DFT (r2SCAN) run on carbon substituted for silicon at the coincidence interface between silicon-terminated CoSi2(111) and nitrogen-terminated WC-structured TaN(0001), substitutional at the most loosely packed Si site, 0.86 nm² per solute, 7:12 supercell matching, rotation 10.9°, in-plane strain in TaN of -2.2% and -2.2% (remark: not checked against measurements; an idealized interface, with no sites tried inside the TaN; a lower structure may exist; the clean interface may be only metastable) finished: segregation energy from a substitutional site in bulk CoSi2 (negative if bound) = -0.66 eV